Relaxed structures from a DFT study of Cl on C's site at the Si core of the basal 90° Shockley partial in SiC (P63mc)

They can include metastable forms and reference structures, such as a clean host or a free molecule. Learned potentials proposed many of the starting structures, and made any amorphous part.

The defect in the dipole's cell (C447ClSi448, charge +1), relaxed in r2SCAN:
896
Lattice="19.5304 -20.1947 -1.4829 17.7455 20.1947 1.5496 0 0 12.3107" pbc="T T T"
C 7.017 -2.982 -0.083
Si 5.342 -2.255 -0.099
C 19.119 -17.967 -0.012
Si 20.914 -17.343 -0.02
C 15.697 -15.422 0.008
C 20.991 -15.448 -0.001
Si 17.469 -14.799 0.007
Si 22.782 -14.826 0.002
C 17.503 -12.906 0.022
C 22.818 -12.919 0.025
Si 15.737 -12.276 0.025
Si 21.043 -12.286 0.025
Si 26.39 -12.319 0.046
C 10.428 -10.42 0.028
C 15.736 -10.397 0.038
C 21.052 -10.389 0.04
Si 13.96 -9.782 0.038
Si 19.269 -9.76 0.041
Si 24.618 -9.749 0.046
C 8.648 -7.956 0.006
Si 10.419 -7.361 0.038
C 31.827 -5.322 0.043
Si 6.939 -4.856 -0.031
C 33.784 -2.818 0.024
C 28.207 -2.589 0.036
C 26.399 -10.396 0.051
C 13.938 -7.903 0.052
C 19.246 -7.864 0.056
C 24.616 -7.825 0.054
C 29.984 -7.834 0.064
Si 15.691 -7.261 0.058
Si 21.013 -7.231 0.058
Si 26.397 -7.178 0.06
C 10.411 -5.512 0.061
C 15.638 -5.377 0.078
C 20.958 -5.34 0.07
C 26.387 -5.24 0.06
Si 12.136 -4.822 0.081
Si 17.381 -4.728 0.079
Si 22.719 -4.692 0.076
Si 28.186 -4.571 0.057
C 12.08 -2.936 0.126
C 17.263 -2.836 0.096
C 22.58 -2.801 0.101
Si 15.468 -2.219 0.112
Si 20.752 -2.18 0.094
Si 32.05 -2.136 0.051
Si 26.187 -2.027 0.089
C 15.239 -0.334 0.137
C 20.54 -0.301 0.097
C 25.789 -0.212 0.135
Si 18.74 0.327 0.103
Si 24.011 0.375 0.105
Si 10.319 -2.41 0.153
Si 13.416 0.278 0.189
C 9.894 -0.576 0.449
C 8.31 -0.56 1.102
Si 7.893 -2.394 1.443
C 2.944 -0.317 1.425
Si 4.769 0.293 1.373
C 4.946 2.185 1.436
Si 6.783 2.767 1.441
Si 18.258 -17.329 1.53
C 23.663 -15.469 1.536
C 18.336 -15.438 1.543
Si 14.836 -14.776 1.549
Si 20.117 -14.81 1.542
Si 7.769 -7.354 1.538
C 7.781 -5.498 1.522
C 4.448 -2.877 1.452
Si 2.729 -2.213 1.46
C 34.913 -0.289 1.539
C 29.684 -0.184 1.477
Si 36.71 0.337 1.531
Si 31.449 0.394 1.523
C 31.602 2.279 1.545
Si 33.373 2.887 1.547
C 6.823 4.678 1.496
Si 10.436 10.424 1.549
C 15.806 12.309 1.535
C 21.103 12.282 1.535
Si 17.594 12.93 1.532
Si 22.876 12.884 1.536
Si 12.258 12.967 1.538
C 17.655 14.823 1.515
C 22.913 14.761 1.514
Si 14.126 15.481 1.52
Si 19.449 15.451 1.507
C 19.571 17.348 1.479
Si 17.834 17.998 1.487
C 14.859 -12.894 1.561
C 20.155 -12.911 1.56
C 25.49 -12.943 1.577
Si 13.091 -12.274 1.563
Si 18.384 -12.282 1.563
Si 23.714 -12.294 1.568
C 13.087 -10.408 1.574
C 18.388 -10.393 1.577
C 23.726 -10.385 1.581
Si 11.311 -9.811 1.57
Si 16.61 -9.766 1.58
Si 21.94 -9.753 1.581
Si 27.293 -9.748 1.591
C 11.3 -7.949 1.578
C 16.584 -7.876 1.595
C 21.927 -7.847 1.593
C 27.299 -7.812 1.593
Si 13.05 -7.301 1.592
Si 18.345 -7.243 1.597
Si 23.702 -7.206 1.597
Si 29.084 -7.171 1.596
C 13.015 -5.427 1.616
C 18.286 -5.356 1.613
C 23.662 -5.305 1.605
C 29.103 -5.23 1.584
Si 9.543 -4.921 1.601
Si 14.745 -4.754 1.622
Si 20.04 -4.712 1.614
Si 30.944 -4.657 1.581
Si 25.438 -4.633 1.61
C 14.642 -2.861 1.649
C 19.911 -2.821 1.629
C 31.032 -2.757 1.566
C 25.344 -2.74 1.617
Si 18.103 -2.199 1.635
Si 34.71 -2.18 1.559
Si 23.464 -2.14 1.626
Si 29.244 -2.019 1.591
C 17.895 -0.315 1.644
C 23.181 -0.274 1.638
Si 21.389 0.344 1.632
C 10.506 2.085 1.645
C 15.926 2.203 1.636
C 21.234 2.233 1.614
C 26.428 2.386 1.602
Si 12.298 2.768 1.641
Si 17.688 2.84 1.621
Si 22.977 2.878 1.608
Si 28.164 3.024 1.558
C 12.234 4.673 1.599
C 17.607 4.728 1.597
C 22.915 4.761 1.59
C 28.179 4.871 1.563
Si 8.628 5.285 1.56
Si 14.018 5.33 1.596
Si 19.373 5.367 1.592
Si 24.663 5.425 1.584
Si 29.949 5.45 1.563
C 8.638 7.22 1.554
C 13.992 7.24 1.574
C 19.337 7.259 1.574
C 24.641 7.296 1.574
C 29.955 7.319 1.572
Si 12.207 7.859 1.568
Si 17.559 7.879 1.572
Si 22.869 7.892 1.572
Si 28.178 7.916 1.572
C 12.211 9.776 1.551
C 17.552 9.771 1.555
C 22.857 9.764 1.56
Si 15.782 10.405 1.551
Si 21.092 10.395 1.554
Si 26.397 10.375 1.566
C 9.559 -3.09 1.664
Si 12.86 -2.262 1.674
Si 16.087 0.31 1.666
Si 26.642 0.528 1.71
C 12.568 -0.378 1.755
Si 10.7 0.184 1.888
Si 7.496 0.205 2.75
C 5.627 -0.36 2.882
Si 6.939 -4.856 3.046
C 7.017 -2.982 2.995
Si 5.342 -2.255 2.979
Si 2.091 0.323 2.975
Si 28.814 0.55 2.977
C 7.688 2.105 2.97
C 2.253 2.215 2.995
Si 4.065 2.827 2.984
Si 5.934 5.332 3.036
Si 22.079 15.42 3.045
C 16.924 17.361 3.033
C 19.118 -17.967 3.065
Si 20.914 -17.343 3.057
C 15.696 -15.423 3.085
C 20.991 -15.448 3.077
Si 17.468 -14.799 3.085
Si 22.782 -14.825 3.079
C 17.502 -12.907 3.099
C 22.818 -12.918 3.102
Si 15.737 -12.277 3.102
Si 21.043 -12.285 3.102
Si 26.391 -12.315 3.122
C 10.428 -10.42 3.106
C 15.735 -10.398 3.115
C 21.053 -10.388 3.116
C 26.401 -10.392 3.126
Si 13.96 -9.782 3.116
Si 19.27 -9.76 3.119
Si 24.619 -9.746 3.122
C 8.648 -7.956 3.083
C 13.938 -7.903 3.13
C 19.248 -7.863 3.133
C 24.617 -7.825 3.132
C 29.978 -7.822 3.131
Si 10.419 -7.361 3.116
Si 15.69 -7.261 3.136
Si 21.016 -7.229 3.134
Si 26.398 -7.172 3.134
C 10.411 -5.512 3.138
C 20.962 -5.337 3.147
C 31.826 -5.317 3.118
C 26.386 -5.247 3.14
Si 22.726 -4.687 3.147
Si 28.183 -4.565 3.122
C 33.766 -2.812 3.095
C 28.175 -2.592 3.106
Si 32.008 -2.136 3.093
C 32.275 -0.258 3.065
Si 34.065 0.356 3.074
C 34.221 2.243 3.083
C 23.853 2.26 3.149
C 29.011 2.403 3.084
Si 9.544 2.691 3.138
Si 30.77 2.944 3.086
Si 25.565 2.961 3.14
C 9.528 4.627 3.116
C 14.93 4.711 3.139
C 20.268 4.74 3.132
C 25.543 4.826 3.124
C 30.817 4.817 3.098
Si 11.32 5.295 3.129
Si 16.705 5.354 3.133
Si 22.026 5.382 3.127
Si 27.298 5.464 3.106
C 11.311 7.221 3.108
C 16.669 7.253 3.113
C 21.993 7.267 3.113
C 27.293 7.324 3.11
Si 9.532 7.861 3.094
Si 14.886 7.871 3.11
Si 20.219 7.883 3.11
Si 25.518 7.908 3.112
C 9.538 9.789 3.084
C 14.885 9.772 3.093
C 20.209 9.767 3.095
C 25.511 9.769 3.105
Si 13.111 10.412 3.089
Si 18.442 10.402 3.091
Si 23.739 10.383 3.096
C 13.134 12.327 3.077
C 18.463 12.298 3.073
C 23.741 12.256 3.08
Si 14.932 12.941 3.073
Si 20.241 12.916 3.071
C 14.99 14.838 3.059
C 20.297 14.806 3.05
Si 16.798 15.465 3.052
C 15.637 -5.377 3.156
Si 12.136 -4.822 3.159
Si 17.381 -4.728 3.155
C 12.08 -2.936 3.204
C 17.26 -2.836 3.172
C 22.605 -2.797 3.159
Si 10.319 -2.41 3.231
Si 15.466 -2.219 3.189
Si 20.77 -2.18 3.162
Si 26.2 -2.045 3.16
C 15.239 -0.334 3.214
C 20.544 -0.301 3.168
C 25.788 -0.218 3.222
Si 18.744 0.326 3.176
Si 24.013 0.371 3.183
C 13.237 2.171 3.191
C 18.591 2.217 3.161
Si 15.009 2.818 3.171
Si 20.343 2.855 3.151
Si 13.416 0.278 3.266
C 9.895 -0.576 3.527
C 8.31 -0.56 4.18
C 4.448 -2.877 4.531
Si 7.893 -2.394 4.52
Si 2.729 -2.213 4.538
C 2.945 -0.318 4.503
C 29.654 -0.176 4.547
Si 4.77 0.293 4.45
C 4.946 2.185 4.514
Si 6.783 2.767 4.519
C 18.029 19.893 4.548
Si 18.259 -17.328 4.606
C 23.663 -15.469 4.614
C 18.336 -15.438 4.62
Si 14.835 -14.776 4.626
Si 20.117 -14.81 4.619
C 14.858 -12.895 4.639
C 20.155 -12.911 4.637
Si 13.09 -12.276 4.641
Si 18.384 -12.282 4.64
Si 23.714 -12.294 4.645
Si 11.311 -9.811 4.648
Si 7.768 -7.355 4.616
C 7.781 -5.498 4.6
C 31.028 -2.755 4.635
Si 34.709 -2.18 4.622
Si 29.239 -2.015 4.585
C 34.91 -0.289 4.611
Si 36.709 0.338 4.605
Si 31.433 0.396 4.591
C 31.598 2.279 4.621
Si 33.37 2.886 4.622
Si 28.16 3.018 4.631
C 6.823 4.678 4.573
C 28.177 4.867 4.64
Si 8.628 5.285 4.638
Si 29.947 5.448 4.639
C 8.637 7.22 4.631
C 29.954 7.317 4.65
Si 12.206 7.862 4.645
Si 17.559 7.879 4.649
Si 22.869 7.892 4.649
C 12.208 9.779 4.629
C 17.553 9.771 4.633
C 22.857 9.764 4.637
Si 10.434 10.436 4.621
Si 15.782 10.405 4.629
Si 21.092 10.395 4.631
Si 26.397 10.375 4.644
C 15.807 12.308 4.613
C 21.103 12.282 4.613
Si 17.594 12.929 4.61
Si 22.876 12.884 4.614
Si 12.252 12.973 4.612
C 17.656 14.822 4.592
C 22.913 14.761 4.592
Si 14.119 15.486 4.594
Si 19.449 15.451 4.585
C 19.574 17.348 4.557
Si 17.838 17.998 4.565
C 25.49 -12.943 4.653
C 13.087 -10.409 4.652
C 18.388 -10.393 4.654
C 23.726 -10.385 4.657
Si 16.61 -9.766 4.657
Si 21.94 -9.753 4.658
Si 27.293 -9.748 4.667
C 11.3 -7.949 4.655
C 16.584 -7.877 4.672
C 21.926 -7.848 4.671
C 27.299 -7.812 4.671
Si 13.05 -7.301 4.67
Si 18.345 -7.243 4.674
Si 23.701 -7.206 4.671
Si 29.084 -7.171 4.664
C 13.015 -5.427 4.694
C 18.286 -5.356 4.69
C 23.661 -5.306 4.683
C 29.102 -5.229 4.664
Si 9.543 -4.921 4.679
Si 14.745 -4.754 4.699
Si 20.04 -4.712 4.687
Si 30.942 -4.656 4.651
Si 25.437 -4.634 4.678
C 9.559 -3.09 4.742
C 14.642 -2.861 4.727
C 19.911 -2.821 4.696
C 25.341 -2.742 4.7
Si 18.103 -2.199 4.708
Si 23.459 -2.14 4.694
C 17.895 -0.315 4.718
C 23.168 -0.275 4.713
Si 16.087 0.31 4.741
Si 21.381 0.343 4.705
C 10.506 2.085 4.723
C 15.926 2.203 4.713
C 21.232 2.233 4.691
C 26.422 2.387 4.682
Si 12.298 2.768 4.718
Si 17.687 2.84 4.697
Si 22.974 2.879 4.684
C 12.234 4.673 4.676
C 17.607 4.728 4.674
C 22.914 4.762 4.668
Si 14.018 5.331 4.673
Si 19.373 5.367 4.668
Si 24.662 5.425 4.662
C 13.991 7.24 4.652
C 19.337 7.259 4.651
C 24.641 7.297 4.652
Si 28.178 7.916 4.651
Si 12.86 -2.262 4.752
C 12.568 -0.378 4.833
Si 26.608 0.527 4.792
Si 10.7 0.183 4.966
Si 7.497 0.205 5.827
C 5.627 -0.36 5.96
C 7.688 2.105 6.047
C 19.118 -17.966 6.142
Si 20.914 -17.343 6.134
Si 6.939 -4.856 6.124
C 7.017 -2.982 6.073
Si 5.342 -2.255 6.057
Si 32.046 -2.134 6.134
C 32.276 -0.256 6.135
Si 2.09 0.323 6.052
Si 34.069 0.359 6.146
Si 28.777 0.564 6.053
C 2.252 2.215 6.073
Si 4.064 2.827 6.062
Si 5.934 5.332 6.113
Si 14.932 12.941 6.148
Si 20.241 12.916 6.148
C 14.99 14.838 6.134
C 20.298 14.806 6.128
Si 22.079 15.42 6.122
Si 16.797 15.465 6.128
C 16.923 17.362 6.107
C 15.697 -15.42 6.163
C 20.991 -15.448 6.154
Si 17.469 -14.798 6.162
Si 22.782 -14.826 6.156
C 17.503 -12.906 6.177
C 22.818 -12.919 6.178
Si 15.736 -12.277 6.18
Si 21.043 -12.286 6.179
Si 26.39 -12.319 6.198
C 10.428 -10.421 6.184
C 15.736 -10.398 6.193
C 21.052 -10.389 6.193
C 26.399 -10.396 6.202
Si 13.96 -9.782 6.193
Si 19.269 -9.76 6.196
Si 24.618 -9.749 6.199
C 8.648 -7.956 6.161
C 13.938 -7.903 6.207
C 19.246 -7.864 6.21
C 24.616 -7.825 6.21
C 29.984 -7.833 6.199
Si 10.419 -7.361 6.194
Si 15.691 -7.261 6.213
Si 21.013 -7.231 6.21
Si 26.397 -7.178 6.207
C 10.411 -5.512 6.216
C 15.638 -5.377 6.233
C 20.957 -5.34 6.225
C 31.826 -5.321 6.192
C 26.385 -5.241 6.22
Si 12.136 -4.822 6.236
Si 17.381 -4.728 6.232
Si 22.719 -4.692 6.219
Si 28.183 -4.57 6.19
C 17.263 -2.835 6.249
C 22.578 -2.801 6.219
C 33.781 -2.816 6.166
C 28.198 -2.587 6.184
Si 20.751 -2.179 6.232
Si 26.178 -2.027 6.229
C 20.535 -0.3 6.243
C 18.588 2.218 6.238
C 34.221 2.245 6.159
C 23.847 2.264 6.227
C 29.008 2.405 6.16
Si 9.544 2.691 6.215
Si 15.01 2.818 6.249
Si 20.339 2.857 6.226
Si 30.768 2.944 6.161
Si 25.561 2.962 6.219
C 9.528 4.627 6.194
C 14.93 4.711 6.217
C 20.267 4.741 6.209
C 25.541 4.825 6.203
C 30.815 4.816 6.176
Si 11.32 5.295 6.206
Si 16.705 5.354 6.21
Si 22.024 5.384 6.203
Si 27.299 5.457 6.186
C 11.311 7.221 6.185
C 16.67 7.253 6.191
C 21.993 7.268 6.19
C 27.294 7.32 6.189
Si 9.532 7.861 6.17
Si 14.886 7.871 6.187
Si 20.219 7.883 6.188
Si 25.519 7.907 6.19
C 9.538 9.789 6.158
C 14.885 9.772 6.17
C 20.208 9.767 6.173
C 25.511 9.768 6.183
Si 13.111 10.412 6.164
Si 18.442 10.402 6.169
Si 23.739 10.382 6.174
C 13.134 12.327 6.151
C 18.463 12.298 6.151
C 23.741 12.256 6.157
C 12.08 -2.936 6.281
Si 10.319 -2.41 6.309
Si 15.468 -2.219 6.266
C 15.24 -0.334 6.291
C 25.748 -0.217 6.294
Si 13.416 0.278 6.344
Si 18.738 0.327 6.252
Si 23.987 0.377 6.254
C 13.237 2.171 6.269
C 9.895 -0.576 6.605
C 8.31 -0.56 7.258
Si 29.467 -1.919 7.387
Si 4.769 0.293 7.528
C 4.448 -2.877 7.608
Si 7.893 -2.394 7.598
Si 2.728 -2.213 7.615
C 2.944 -0.317 7.581
C 29.69 -0.148 7.614
C 4.945 2.185 7.591
Si 6.783 2.767 7.596
C 19.571 17.348 7.635
Si 17.834 17.998 7.641
C 18.027 19.893 7.624
Si 18.261 -17.328 7.685
C 23.663 -15.469 7.691
C 18.337 -15.438 7.698
Si 14.835 -14.778 7.705
Si 20.117 -14.81 7.697
C 14.858 -12.896 7.717
C 20.155 -12.911 7.715
C 25.491 -12.944 7.731
Si 13.09 -12.276 7.718
Si 18.385 -12.282 7.718
Si 23.713 -12.297 7.722
C 13.087 -10.409 7.729
C 18.388 -10.393 7.732
C 23.724 -10.389 7.734
Si 11.312 -9.811 7.725
Si 16.61 -9.766 7.734
Si 21.938 -9.756 7.735
Si 27.291 -9.764 7.742
C 11.3 -7.949 7.733
C 16.584 -7.876 7.75
C 21.922 -7.851 7.748
C 27.297 -7.826 7.747
Si 7.769 -7.355 7.694
Si 13.05 -7.301 7.748
Si 23.694 -7.214 7.746
Si 29.094 -7.228 7.731
C 7.782 -5.498 7.677
C 29.109 -5.257 7.728
Si 25.419 -4.653 7.747
Si 30.96 -4.674 7.728
C 25.28 -2.754 7.747
C 31.07 -2.77 7.701
Si 34.705 -2.178 7.705
C 34.906 -0.288 7.688
Si 36.708 0.338 7.683
Si 31.465 0.416 7.672
C 31.605 2.287 7.698
Si 33.376 2.892 7.7
Si 28.161 3.004 7.714
C 6.823 4.678 7.65
C 22.911 4.766 7.745
C 28.178 4.857 7.722
Si 8.628 5.285 7.715
Si 19.373 5.367 7.746
Si 24.661 5.426 7.74
Si 29.946 5.444 7.718
C 8.637 7.22 7.708
C 13.992 7.24 7.729
C 19.337 7.259 7.729
C 24.641 7.297 7.73
C 29.954 7.314 7.728
Si 12.207 7.859 7.722
Si 17.559 7.879 7.727
Si 22.868 7.892 7.727
Si 28.178 7.915 7.728
C 12.211 9.777 7.705
C 17.552 9.771 7.71
C 22.857 9.764 7.715
Si 10.436 10.424 7.694
Si 15.782 10.405 7.706
Si 21.092 10.395 7.709
Si 26.397 10.375 7.721
C 15.806 12.309 7.69
C 21.103 12.282 7.691
Si 17.594 12.93 7.687
Si 22.876 12.884 7.691
Si 12.257 12.967 7.685
C 17.655 14.823 7.67
C 22.913 14.761 7.669
Si 14.124 15.482 7.669
Si 19.449 15.451 7.662
Si 18.344 -7.244 7.752
C 13.015 -5.427 7.771
C 18.286 -5.356 7.768
C 23.653 -5.312 7.762
Si 9.543 -4.921 7.756
Si 14.745 -4.754 7.777
Si 20.038 -4.712 7.766
C 9.559 -3.09 7.819
C 14.644 -2.861 7.804
C 19.911 -2.82 7.777
Si 12.861 -2.262 7.829
Si 18.102 -2.198 7.787
Si 23.378 -2.133 7.751
C 17.895 -0.314 7.797
C 23.147 -0.267 7.79
Si 16.087 0.31 7.82
Si 21.363 0.35 7.782
Si 26.621 0.515 7.818
C 10.507 2.085 7.8
C 15.925 2.203 7.791
C 21.226 2.237 7.769
C 26.42 2.379 7.758
Si 12.299 2.768 7.796
Si 17.687 2.84 7.775
Si 22.966 2.888 7.759
C 12.234 4.673 7.754
C 17.607 4.728 7.752
Si 14.018 5.33 7.751
C 12.569 -0.378 7.911
Si 10.701 0.183 8.043
Si 7.496 0.205 8.905
C 5.627 -0.36 9.037
Si 5.342 -2.255 9.134
Si 2.09 0.323 9.129
C 7.688 2.105 9.125
Si 4.064 2.827 9.139
C 19.118 -17.966 9.22
Si 20.914 -17.343 9.212
C 15.699 -15.42 9.241
C 20.991 -15.448 9.232
Si 17.47 -14.798 9.24
Si 22.782 -14.826 9.235
C 8.648 -7.956 9.239
Si 6.939 -4.856 9.202
C 7.017 -2.982 9.15
C 33.766 -2.81 9.25
Si 32.025 -2.12 9.248
C 32.276 -0.249 9.22
Si 34.073 0.359 9.228
Si 28.783 0.515 9.182
C 2.252 2.215 9.15
C 34.223 2.245 9.237
C 29.013 2.372 9.243
Si 30.769 2.937 9.242
Si 5.934 5.331 9.191
Si 9.533 7.858 9.248
C 9.539 9.786 9.236
C 14.885 9.772 9.248
Si 13.111 10.411 9.242
Si 18.442 10.402 9.246
C 13.133 12.328 9.229
C 18.462 12.299 9.229
C 23.741 12.256 9.235
Si 14.933 12.942 9.227
Si 20.241 12.916 9.226
C 14.989 14.84 9.212
C 20.297 14.806 9.205
Si 22.079 15.42 9.2
Si 16.798 15.465 9.206
C 16.919 17.363 9.186
C 17.503 -12.906 9.254
C 22.818 -12.919 9.257
Si 15.737 -12.277 9.257
Si 21.043 -12.286 9.257
Si 26.39 -12.321 9.277
C 10.428 -10.42 9.261
C 15.736 -10.398 9.27
C 21.052 -10.39 9.272
C 26.398 -10.398 9.282
Si 13.961 -9.782 9.271
Si 19.269 -9.761 9.274
Si 24.612 -9.76 9.277
C 13.938 -7.903 9.285
C 19.245 -7.864 9.288
C 24.603 -7.838 9.287
C 29.982 -7.837 9.286
Si 10.419 -7.361 9.271
Si 15.691 -7.261 9.291
Si 21.012 -7.232 9.29
Si 26.379 -7.232 9.289
C 10.411 -5.512 9.294
C 15.638 -5.377 9.311
C 20.956 -5.339 9.303
C 26.364 -5.274 9.295
C 31.828 -5.316 9.272
Si 28.183 -4.95 9.282
Si 12.136 -4.822 9.314
Si 17.381 -4.727 9.311
Si 22.716 -4.693 9.303
C 17.263 -2.835 9.328
C 22.582 -2.797 9.316
Cl 28.147 -2.521 9.273
Si 15.468 -2.218 9.344
Si 20.747 -2.177 9.319
Si 25.682 -1.943 9.318
C 20.535 -0.297 9.327
Si 18.737 0.328 9.333
Si 23.953 0.412 9.333
C 13.237 2.171 9.346
C 18.587 2.219 9.317
C 23.837 2.281 9.303
Si 9.544 2.69 9.293
Si 15.01 2.818 9.327
Si 20.338 2.858 9.307
Si 25.563 2.959 9.296
C 9.528 4.627 9.271
C 14.93 4.711 9.294
C 20.266 4.742 9.288
C 25.541 4.823 9.28
C 30.814 4.81 9.255
Si 11.32 5.294 9.284
Si 16.705 5.354 9.288
Si 22.024 5.384 9.283
Si 27.298 5.458 9.262
C 11.312 7.22 9.263
C 16.67 7.253 9.269
C 21.993 7.268 9.269
C 27.293 7.32 9.265
Si 14.886 7.87 9.265
Si 20.219 7.883 9.266
Si 25.519 7.907 9.267
C 20.208 9.767 9.251
C 25.511 9.768 9.261
Si 23.739 10.382 9.252
C 12.081 -2.936 9.359
Si 10.319 -2.41 9.386
C 15.24 -0.334 9.37
C 25.729 -0.168 9.366
Si 13.416 0.278 9.422
C 9.895 -0.576 9.682
C 8.31 -0.56 10.335
Si 4.769 0.293 10.605
C 4.447 -2.877 10.686
Si 7.893 -2.394 10.675
Si 2.728 -2.213 10.693
C 2.944 -0.317 10.658
C 4.945 2.185 10.669
Si 6.782 2.766 10.674
C 6.823 4.677 10.728
C 17.655 14.823 10.747
C 22.913 14.761 10.747
Si 14.127 15.487 10.749
Si 19.449 15.451 10.74
C 19.571 17.348 10.712
Si 17.834 17.998 10.719
C 18.026 19.893 10.701
Si 18.261 -17.328 10.764
C 23.663 -15.469 10.769
C 18.337 -15.438 10.776
Si 14.838 -14.774 10.783
Si 20.117 -14.81 10.775
C 14.86 -12.893 10.794
C 20.155 -12.911 10.793
C 25.491 -12.944 10.81
Si 13.091 -12.274 10.796
Si 18.384 -12.282 10.796
Si 23.713 -12.297 10.802
C 13.088 -10.408 10.806
C 18.388 -10.393 10.81
C 23.724 -10.388 10.815
Si 11.312 -9.811 10.803
Si 16.61 -9.766 10.812
Si 21.938 -9.756 10.814
Si 27.291 -9.764 10.827
C 11.3 -7.949 10.811
C 16.584 -7.876 10.827
C 21.922 -7.851 10.827
C 27.297 -7.826 10.829
Si 7.769 -7.354 10.771
Si 13.05 -7.301 10.825
Si 18.344 -7.244 10.83
Si 23.694 -7.214 10.832
Si 29.095 -7.229 10.84
C 7.782 -5.498 10.755
C 13.015 -5.427 10.849
C 18.286 -5.356 10.846
C 23.654 -5.312 10.838
C 29.112 -5.26 10.832
Si 9.543 -4.921 10.834
Si 20.038 -4.712 10.846
Si 30.963 -4.675 10.815
C 31.075 -2.773 10.811
Si 34.706 -2.178 10.785
C 34.91 -0.288 10.768
C 29.71 -0.159 10.752
Si 36.71 0.338 10.761
Si 31.475 0.413 10.767
C 21.228 2.237 10.849
C 31.608 2.287 10.781
C 26.427 2.381 10.833
Si 22.968 2.887 10.847
Si 33.379 2.892 10.78
Si 28.165 3.011 10.789
C 12.234 4.672 10.832
C 17.607 4.729 10.831
C 22.912 4.766 10.825
C 28.18 4.862 10.794
Si 8.629 5.284 10.793
Si 14.018 5.33 10.829
Si 19.373 5.367 10.825
Si 24.662 5.425 10.818
Si 29.948 5.447 10.796
C 8.638 7.219 10.787
C 13.992 7.239 10.807
C 19.337 7.259 10.808
C 24.641 7.296 10.808
C 29.954 7.316 10.805
Si 12.207 7.858 10.8
Si 17.559 7.879 10.805
Si 22.868 7.892 10.806
Si 28.178 7.916 10.805
C 12.211 9.775 10.784
C 17.552 9.771 10.788
C 22.857 9.764 10.793
Si 10.437 10.419 10.776
Si 15.782 10.405 10.784
Si 21.092 10.395 10.787
Si 26.397 10.375 10.799
C 15.806 12.309 10.768
C 21.103 12.282 10.769
Si 17.594 12.93 10.765
Si 22.876 12.884 10.769
Si 12.258 12.965 10.767
Si 14.745 -4.754 10.855
Si 25.42 -4.652 10.853
C 9.559 -3.09 10.897
C 14.643 -2.861 10.882
C 19.911 -2.82 10.861
C 25.281 -2.752 10.884
Si 12.861 -2.262 10.907
Si 18.102 -2.198 10.868
Si 23.381 -2.133 10.881
C 17.895 -0.314 10.878
C 23.158 -0.266 10.876
Si 16.087 0.31 10.899
Si 21.369 0.35 10.869
Si 26.652 0.523 10.931
C 10.507 2.085 10.878
C 15.925 2.203 10.869
Si 12.298 2.768 10.874
Si 17.687 2.84 10.855
C 12.569 -0.378 10.988
Si 29.469 -1.92 11.102
Si 10.7 0.183 11.121
Si 7.496 0.205 11.983
C 5.627 -0.36 12.115
Si 2.09 0.323 12.208
C 7.688 2.105 12.203
C 2.252 2.215 12.228
Si 4.064 2.827 12.217
C 32.294 -0.258 12.304
Si 34.078 0.358 12.311
Si 28.81 0.569 12.263
C 34.225 2.245 12.317
C 29.017 2.414 12.323
Si 30.775 2.949 12.323
C 9.528 4.627 12.349
C 30.819 4.82 12.332
Si 5.934 5.331 12.269
Si 27.299 5.46 12.338
C 11.312 7.22 12.341
C 16.67 7.253 12.347
C 21.993 7.268 12.347
C 27.294 7.322 12.342
Si 9.533 7.858 12.327
Si 14.886 7.87 12.343
Si 20.219 7.883 12.344
Si 25.519 7.907 12.344
C 9.54 9.786 12.317
C 14.885 9.772 12.326
C 20.208 9.767 12.328
C 25.511 9.769 12.338
Si 13.111 10.411 12.321
Si 18.442 10.402 12.324
Si 23.739 10.382 12.33
C 13.133 12.327 12.308
C 18.462 12.299 12.306
C 23.741 12.256 12.313
Si 14.933 12.941 12.305
Si 20.241 12.916 12.304
C 14.99 14.84 12.29
C 20.297 14.806 12.283
Si 22.079 15.42 12.278
Si 16.798 15.465 12.284
C 16.92 17.362 12.263
C 13.237 2.171 12.424
C 18.589 2.218 12.395
C 23.853 2.262 12.38
Si 9.544 2.69 12.37
Si 15.01 2.818 12.405
Si 20.34 2.857 12.387
Si 25.567 2.958 12.373
C 14.93 4.711 12.372
C 20.267 4.741 12.367
C 25.543 4.824 12.356
Si 11.32 5.294 12.362
Si 16.705 5.354 12.366
Si 22.025 5.384 12.362
C 18.027 19.893 13.78
